DFT results

compound, functional, remark, D(0 K) [eV]
gas-phase dissociation Mo(vinyl)F5⁺ (rearranged) → MoF5⁺ + C2H3, ωB97M-V//ωB97X-D3(BJ), not checked against measurements, 3.35
gas-phase dissociation TaO(OMe)3⁺ → Ta(OMe)3 + O⁺, ωB97M-V//ωB97X-D3(BJ), not checked against measurements, 12.24
the gas-phase dissociation WO2(OH)2⁺ → WO2(OH) + OH⁺, ωB97M-V//ωB97X-D3(BJ), not checked against measurements, 7.39
gas-phase dissociation ZnMe(NEt2)⁺ → Zn(NEt2) + CH3⁺, ωB97M-V//ωB97X-D3(BJ), not checked against measurements, 5.87